1. LiY2O2N (P-3m1): DFT-r2SCAN formation energy -2.69 eV per atom
2. tetragonal Nb₉Y (P4/nmm, No. 129): DFT-PBE formation energy 0.05 eV per atom
3. tetragonal SnThBr₆ (P4₂/m, No. 84): r2SCAN+rVV10 formation energy -1.47 eV per atom
4. cubic Sn₄In₃Rh₃ (Im3̄m, No. 229): DFT-r2SCAN formation energy -0.45 eV per atom
5. tetragonal PaNiTe (P4/nmm, No. 129): DFT-r2SCAN formation energy -0.53 eV per atom
6. trigonal Si₃BC₃P (P3m1, No. 156): DFT-r2SCAN formation energy -0.27 eV per atom
7. trigonal ErCa₂H₃ (P3m1, No. 156): DFT-r2SCAN formation energy -0.50 eV per atom
8. Be4P6N12S (Cm): DFT-r2SCAN formation energy -0.60 eV per atom
9. trigonal PbGe₃O₆ (P3̄, No. 147): HSE06+D3 formation energy -1.52 eV per atom
10. rhombohedral SrMnO₇N (R3m, No. 160): r2SCAN+rVV10 formation energy -1.46 eV per atom
11. cubic ZnSnF₆ (zinc hexafluorostannate) (Pn3̄, No. 201): DFT-HSE06 formation energy -2.58 eV per atom
12. trigonal Sn₂PbO₆ (P3̄1m, No. 162): r2SCAN+rVV10 formation energy -1.57 eV per atom